Calculated properties

D019 Ir3W, -0.8% biaxial strain in the (11-20) plane | r2SCAN | D(E) averaged from about 0.2 eV below to about 0.2 eV above E_F 0.510 states/eV per atom | energy difference ΔE with respect to the unstrained lattice 4.545 meV atom⁻¹ | average of the two in-plane principal stresses (tension taken as positive) -6.372 GPa
La2OsRhSi4 [Amm2], +1% uniaxial strain along [100] | r2SCAN | computed VBM–CBM gap 0.0 eV
GeF4 (germanium(IV) fluoride) [C2/c] | GW (G0W0@r2SCAN) | computed VBM–CBM gap 10.7 eV
Al4FeIr2 [I4/mmm] | PBEsol+DMFT | largest long-lived d-shell local moment in the paramagnetic state 0.268 Bohr magnetons | largest unscreened (instantaneous) d-shell local moment 1.649 Bohr magnetons | mass enhancement factor 1.267
RbYO2 [P63/mmc], at 10 GPa | PET-MAD-S 1.6 (machine-learned potential) | elastic stiffness coefficient c44 38.86 GPa | polycrystalline Poisson's ratio ν (Hill average) 0.304 | polycrystalline longitudinal sound velocity 5.925 km/s | transverse wave speed c_T in a polycrystalline solid 3.144 km/s | Debye temperature Θ_D from the average sound velocity 419.5 K
Cs2SiCl5Br [I4mm] | PBEsol | formation energy from the elements -1.6 eV/atom
Mo5Nb6Pt [Immm] | PET-OMat-S (machine-learned potential) | mean atomic volume 17 Å^3/atom
ordered ZrS0.5Se1.25Te0.25 [P3m1], -1.5% biaxial strain in the (0001) plane | r2SCAN+rVV10 | computed VBM–CBM gap 0.0 eV